LAK predicts that Mg<sub>4</sub>GeSe<sub>3</sub>S<sub>2</sub> in Cm (remark: doubtful: it includes the strain energy of another functional's geometry) has a formation energy of -1.13 eV atom⁻¹. DFT-HSE06 gives Ga<sub>2</sub>Al<sub>2</sub>P<sub>3</sub>Sb in C2 a minimum distance from Sb to its nearest neighbors of 2.591 Å and a largest Sb–ligand distance in the first coordination shell of 2.605 Å.